Computed values

[rev-vdW-DF2] the reaction MoF* + H* → Mo* + HF* on Mo(111) (remark: this method missed its lab check; the saddle is only one stage's, and another may be higher; DFT didn't follow the whole path): activation barrier with respect to the separately adsorbed reactants = 1.97 eV
[optB88-vdW//rev-vdW-DF2] *CH₃NCH + *O → *CH₃NC + *OH on Cu(111) (remark: the same calculation in rev-vdW-DF2 missed its lab check): activation barrier with respect to the separately adsorbed reactants = 0.62 eV